Computed values

| crystal | symmetry | theory | calculated band gap [eV] |
|---|---|---|---|
| CuZr₂N | R3̄m | DFT-LDA | 0.00 |